DFT results

formula	space group	system	functional	remark	result
Nb3B4	Immm	-	r2SCAN	-	formation energy -0.84 eV atom⁻¹
manganese aluminum (MnAl)	P4/mmm	(1 0 1) surface, 12.8 Å film	HSE06	-	D(E) averaged from about 0.2 eV below to about 0.2 eV above EF 0.382 states/eV per atom; electron spin polarization in an energy window around EF -31.98 %; highest spin magnetic moment among all atomic sites 3.900 μB
HfW3C4	P-1	Nb substituting for W (site 2 of 2), 1 in 12	HSE06	doubtful: it includes the strain energy of another functional's geometry	energy of substitution -2.31 eV
Sc₂BiO₂	I4/mmm	(1 0 1) surface, 3.5 Å film	MS-B86bl	-	D(E) averaged from about 0.2 eV below to about 0.2 eV above EF 0.289 states/eV per atom
Li3NbO4	I-43m	Sr substituting for Nb, 1 in 4	optPBE-vdW	-	theoretical maximum gap around the Fermi energy 3.319 eV; theoretical energy gap between occupied and unoccupied states 0.132 eV
Ca3Ni2Sn4	C2/m	Al substituting for Sn (9-fold site), 1 in 16	r2SCAN	-	D(E) averaged from about 0.4 eV below to about 0.4 eV above EF 0.488 states/eV per atom
Mg₄In₃	P6₃/m	substitutional Pb on the Mg site (next to 9 In and 3 Mg), 1 in 16	AM05	-	D(E) averaged from about 0.4 eV below to about 0.4 eV above EF 0.441 states/eV per atom
MnNi2Ga3	P4/mmm	(110) surface, 3.9 Å film	r2SCAN	-	nearest-neighbor distance averaged over all atoms 2.482 angstrom; film thickness t from the outermost nuclear positions 2.573 angstrom; min. internuclear distance 2.415 angstrom
HfSnS₄	C2/c	two-dimensional (2D) nanosheet, 2 layers	HLE17	doubtful	hole effective mass mh* harmonically averaged over directions 0.807 m0
SrCaGa2	-	(010) film, about 8 Å thick (on the ordered crystal's own axes), with Cd for the outermost Ca	HSE06	-	theoretical band gap 0.00 eV
HfRhCuZn	F-43m	-	MACE-MPA-0 (machine-learned potential)	-	second-order elastic constant C11 141.1 GPa; second-order elastic constant C12 145.4 GPa; second-order elastic constant C44 56.06 GPa
Rb₂NiCl₅	I4mm	-	HISS	-	theoretical band gap 2.01 eV
LiYF4	I41/a	(001) surface, 8.0 Å film	HISS	doubtful: it includes the strain energy of another functional's geometry	γ_surf 0.75 J/m2
RuPd₂NiGe₂	P4₂/nmc	(0 0 1) surface, 6.4 Å film	LDA	doubtful	D(E) averaged from about 0.2 eV below to about 0.2 eV above EF 1.256 states/eV per atom
V₁₅W	Cmmm	neutral vanadium monovacancy (site 4 of 7), 32-atom cell	PBEsol	-	D(E) averaged from about 0.4 eV below to about 0.4 eV above EF 1.500 states/eV per atom
Mo₈P₅	Pm	substitutional As on the P site (site 3 of 5), 1 in 10	HSE06	doubtful: it includes the strain energy of another functional's geometry	energy of substitution 1.27 eV
FrCoBr₃	P6₃/mmc	neutral Co monovacancy, 30-atom cell	BEEF-vdW	-	cell spin magnetic moment 17 μB; highest spin magnetic moment among all atomic sites 2.563 μB
Sr₂Ga₂Ge	C2/m	-	r²SCAN+D3(BJ)-ATM	doubtful: it includes the strain energy of another functional's geometry	formation energy -0.60 eV atom⁻¹
NaAlP₂Se₆	-	neutral Al-on-Na antisite defect in a sheet, 40-atom cell	PBEsol	-	VBM depth below vacuum 4.23 eV
WGeSi	Fmm2	As substituting for Si (site 2 of 3), 1 in 12	LDA	-	D(E) averaged from about 0.4 eV below to about 0.4 eV above EF 0.216 states/eV per atom
FrAgS	Cmcm	(010) surface, 13.7 Å film	r2SCAN	-	nearest-neighbor distance averaged over all atoms 2.779 angstrom; film thickness t from the outermost nuclear positions 14.06 angstrom; min. internuclear distance 2.347 angstrom
Cd4AlZn7S12	Cm	close pair	HSE06	doubtful: it includes the strain energy of another functional's geometry	energy of the pair relative to the two isolated defects 0.344 eV
MgZr9In2	P4/mmm	-	HSEsol	-	D(E) averaged from about 0.4 eV below to about 0.4 eV above EF 0.748 states/eV per atom
RuO2	P42/mnm	-	HSE06	-	second-order elastic constant C33 606.7 GPa; second-order elastic constant C44 135.8 GPa; Poisson's ratio (Voigt–Reuss–Hill average) 0.318